CaMnFeC2 (space group Fdd2) by PET-OMat-S (machine-learned potential) => transverse speed of sound in a polycrystal 3.938 km/s, elastic Debye temperature 582.7 K